Simulation summary

Y$_2$TiPt$_2$In$_3$ (space group Amm2, no. 38)
functional: r²SCAN
colour CIELAB (L*): 82
colour CIELAB (a*): -1
colour CIELAB (b*): 4
colour CIELAB (C*): 4

Ti$_2$Co (space group Cmcm, no. 63)
functional: r²SCAN
mean interband ε2 from 800 to 2500 nm: 45

Na₃Bi₂USe₆ (space group C2/m, no. 12)
functional: r²SCAN+rVV10
nearest neighbours (Bi–Se): 2.95 Å
nearest neighbours (U–Se): 2.95 Å
nearest neighbours (Na–Se): 2.99 Å

CaBiO(PO$_4$) (space group P$\bar{1}$, no. 2)
functional: r²SCAN shifted to the HSE06 gap
refractive index at long wavelengths: 1.88
electronic permittivity: 3.52
refractive index at 589 nm: 1.91
birefringence at long wavelengths: 0.052
birefringence at 589 nm: 0.059
Abbe number: 34